DFT results

PdAu2Sn4 [R-3m] / r²SCAN / density of states within about 0.2 eV of the Fermi level 0.404 states/eV per atom
CaTeO3 [P21/c] / PBEsol / theoretical smallest direct gap 3.501 eV